Computed values

## Ti2GaGe3 [Amm2, No. 38], (001) in-plane biaxial strain of +2.4%
GGA-PBEsol results
lowest optical-branch frequency at the BZ center (negative for an imaginary mode): 97.02 1/cm

## ordered AuIn0.5Ga0.5Te2 [P1, No. 1]
rVV10 results
shear modulus (VRH average): 8.36 GPa
Hill-averaged Young's modulus: 22.22 GPa
highest Gamma-point phonon wavenumber of the calculated cell: 214.8 1/cm
Poisson's ratio (Voigt–Reuss–Hill average): 0.329

## YAuC2 [Amm2, No. 38]
GGA-PBEsol results
remark: doubtful: it relaxed to a cell whose proportions differ from the given one's by over 8%
lowest optical-branch frequency at the BZ center (negative for an imaginary mode): -252.9 1/cm

## Nb4Ni [C2/m, No. 12]
GGA-PBEsol results
lowest optical-branch frequency at the BZ center (negative for an imaginary mode): 101.8 1/cm